Calculated properties

baddeleyite-type hafnium oxide, interstitial hydrogen atom, charge 0, spin 1/2, about C1 symmetry, nucleus: O with 4 Hf at 2.14 to 2.26 Å, 2.47 Å from the atom with the most spin | HSE06 (remark: this charge is never the stable one) | ¹⁷O principal hyperfine coupling constant (smallest in magnitude): -3.82 MHz | intermediate-magnitude principal value of the ¹⁷O hyperfine tensor: -3.89 MHz | ¹⁷O HFC principal value Aii (greatest in magnitude): -17.1 MHz | A_iso^core(¹⁷O): 3.31 MHz
alpha-quartz SiO2 [P3221], B on Si's site next to interstitial H, charge -1, spin 1/2, about C1 symmetry, nucleus: O with 2 Si at 1.60 to 1.61 Å, 2.38 Å from the atom with the most spin | HSE06 (remark: this charge is never the stable one) | ¹⁷O principal hyperfine coupling constant (smallest in magnitude): -21.5 MHz | intermediate-magnitude principal value of the ¹⁷O hyperfine tensor: -21.6 MHz | ¹⁷O HFC principal value Aii (greatest in magnitude): -32.1 MHz | A_iso^core(¹⁷O): 2.14 MHz